Simulation summary

crystal, system, theory, remark, base-10 logarithm of the per-bond Eyring rate in s⁻¹ at 80 °C and an etchant concentration of 1 mol L⁻¹
NH3-aided aqueous reaction of water with the ZrO2 model cluster Zr(OH)3-OZr(OH)3 that breaks the Zr–O bond, "3 additional explicit water molecules, 1 M etchant, hydrolysis", LC-ωPBE-D3(BJ)/SMD//B3LYP-D4, "this method missed its lab check; the change with temperature is unreliable; rough, as its top isn't a saddle; the metal has fewer neighbors than in many solids, so may react far more easily than its film; the metal may hold too few waters; ωB97M-V's barriers on metals are below measured ones; forms with a further bridge, which can be much lower, were left out", 6.1